| Formula | Case | Functional | Remark | Result |
|---|---|---|---|---|
| SiO2 (amorphous, ordinary density, from bond switching) | reaction Si-O + HBr → Si-Br + H-O of one molecule with one Si-O bond, scission of one 1.63 Å bond chosen for its low-energy product, with 4 O around the attacked silicon and 2 Si subtending 133° at the leaving oxygen | transition-state theory on r2SCAN+rVV10 | not checked against measurements; the glass is a bond-switching model; rough, as the saddle's unstable mode wasn't resolved; no tunnelling or back reaction | log10 of the prefactor in s⁻¹ (including the zero-point term, 900 °C) 11.4 |
| BPSG with an atomic ratio B:P:Si = 3:2:14 (modeled as Si28B6P4O75) | reaction Si-O + HBr → Si-Br + H-O of one molecule with one Si-O bond, attack at Si in 4-fold O coordination, leaving O attached to 1 B and 1 Si with a bond angle of 123°, at one 1.62 Å bond selected for a low-energy TS | transition-state theory on r2SCAN+rVV10 | not checked against measurements; the glass is a bond-switching model; rough, as the saddle's unstable mode wasn't resolved; a higher saddle may lie on the way; no tunnelling or back reaction | log10 of the prefactor in s⁻¹ (including the zero-point term, 25 °C) 10.3; log10 of the rate constant in s⁻¹ (once the molecule is beside the bond, 400 °C) 3.2; log10 of the rate per bond in s⁻¹ (in equilibrium with the gas at 1 bar, 400 °C) -1.7; log10 of the prefactor in s⁻¹ (including the zero-point term, 400 °C) 11.1; log10 of the rate constant in s⁻¹ (once the molecule is beside the bond, 900 °C) 6.8; log10 of the rate per bond in s⁻¹ (in equilibrium with the gas at 1 bar, 900 °C) 1.2 |
| a-SiOC (9 at.% C, H-free, Si42C10O64 supercell) | reaction Si-O + CH3OH → Si-OCH3 + H-O of one molecule with one Si-O bond, for a single site chosen for its low-energy product, bond length 1.68 Å, the Si under attack bound to 3 O and 1 C and the departing O to 2 Si at 125° to that bond | transition-state theory on r2SCAN+rVV10 | not checked against measurements; the glass is a bond-switching model; no tunnelling or back reaction | log10 of the prefactor in s⁻¹ (including the zero-point term, 900 °C) 12.5 |
| amorphous SiOCN with 11% H (modelled as Si40O40N18C10H14) | reaction Si-O + CH3OH → Si-OCH3 + H-O of one molecule with one Si-O bond, at one 1.63 Å bond picked for a low transition state, with the attacked Si bonded to 4 O, and the leaving O to 2 Si at an angle of 156° to the bond | transition-state theory on r2SCAN+rVV10 | not checked against measurements; the glass is a bond-switching model; no tunnelling or back reaction | log10 of the prefactor in s⁻¹ (including the zero-point term, 25 °C) 12.7; log10 of the rate constant in s⁻¹ (once the molecule is beside the bond, 400 °C) 4.6; log10 of the rate per bond in s⁻¹ (in equilibrium with the gas at 1 bar, 400 °C) 2.7; log10 of the prefactor in s⁻¹ (including the zero-point term, 400 °C) 11.7; log10 of the rate constant in s⁻¹ (once the molecule is beside the bond, 900 °C) 7.3; log10 of the rate per bond in s⁻¹ (in equilibrium with the gas at 1 bar, 900 °C) 3.3 |